Simulation summary

harmonic transition-state theory on r2SCAN+rVV10//rev-vdW-DF2 gives the reaction IrF* → Ir* + F* on Ir(211) precovered with 11.0 O per nm² (1.09 nm² cell) (remark: the same calculation in rev-vdW-DF2 missed its lab check on clean surfaces' barriers; the layer rearranges into a higher form than its reference, and a lower one may exist; the barrier may be too high, as the path starts above the reactants' lowest state; the search may have missed a lower arrangement of the layer) a 200 °C forward rate constant, log10(k/s⁻¹) of 7.2, a 300 °C forward rate constant, log10(k/s⁻¹) of 8.0 and a 400 °C forward rate constant, log10(k/s⁻¹) of 8.6. harmonic transition-state theory on RPBE//rev-vdW-DF2 gives the surface reaction CNH2_ads → NH2_ads + C_ads over Rh(111) a 200 °C forward rate constant, log10(k/s⁻¹) of -7.4, a 300 °C forward rate constant, log10(k/s⁻¹) of -3.9, a 400 °C forward rate constant, log10(k/s⁻¹) of -1.5 and a log10(k_rev/s⁻¹) at 300 °C, per site at unit coverages of 1.9. harmonic transition-state theory on optB88-vdW//rev-vdW-DF2 predicts that the elementary step AlH3I* + TiI3* → TiHI3* + AlH2I* on Al-terminated Al3Ti(110) (remark: the same calculation in rev-vdW-DF2 missed its lab check on barriers) has a log10 of the forward reaction rate per site in s⁻¹ at unit coverages and 200 °C of 10.7, a log10 of the forward reaction rate per site in s⁻¹ at unit coverages and 300 °C of 11.1, a log10 of the forward reaction rate per site in s⁻¹ at unit coverages and 400 °C of 11.3 and a log10(k_rev/s⁻¹) at 300 °C, per site at unit coverages of 8.3. harmonic transition-state theory on RPBE//rev-vdW-DF2 predicts that the decomposition of adsorbed SiI to I and Si adatoms over nickel/silicon-terminated NiSi(111) has a 200 °C forward rate constant, log10(k/s⁻¹) of 8.0, a 300 °C forward rate constant, log10(k/s⁻¹) of 8.8, a 400 °C forward rate constant, log10(k/s⁻¹) of 9.3 and a log10(k_rev/s⁻¹) at 300 °C, per site at unit coverages of 6.0.